| formula | system | method | remark | result |
|---|---|---|---|---|
| a free-standing (110) film of 8 cation layers cut from polar orthorhombic (Pca21) ZrO2 | polar axis c, at +1.5% biaxial strain, bare | PBEsol on r2SCAN+rVV10 geometries | not checked against measurements | surface energy (mean of both faces, relative to the equally strained crystal) 1.46 J/m2; energy relative to the bulk monoclinic (P21/c) phase without strain 512.4 meV per cation; energy of the equally strained crystal that it was cut from relative to the bulk monoclinic (P21/c) phase without strain 76.8 meV per cation; magnitude of the difference between its faces' vacuum levels 0.00 eV |
| substrate-free HfO$_{2}$ film with a thickness of 6 cation layers, cut parallel to the (010) plane of the polar Pca21 crystal | polar axis c, in-plane lattice relaxed, with areas as cut, bare | r2SCAN+rVV10 | not checked against measurements | surface energy (mean of both faces) 2.31 J/m2; energy relative to the bulk monoclinic (P21/c) phase 678.4 meV per cation; energy of the crystal that it was cut from relative to the bulk monoclinic (P21/c) phase 44.8 meV per cation; magnitude of the difference between its faces' vacuum levels 0.00 eV |
| freestanding (100)-oriented antipolar Pbca Hf$_{0.5}$Zr$_{0.5}$O$_{2}$ thin film with a thickness of 6 cation layers | indexed on a 10.0 × 5.2 × 5.1 Å cell, Hf and Zr in alternate planes, 2×1 cell, bare | PBEsol on r2SCAN+rVV10 geometries | not checked against measurements | surface energy (mean of both faces) 1.69 J/m2; energy relative to the bulk monoclinic (P21/c) phase 508.0 meV per cation; energy of the crystal that it was cut from relative to the bulk monoclinic (P21/c) phase 40.9 meV per cation; magnitude of the difference between its faces' vacuum levels 0.00 eV |